Crystal; Symmetry; Functional; Electron band mass [m₀]
PbTeO3; P2_1/m, #11; r2SCAN meta-GGA; 1.91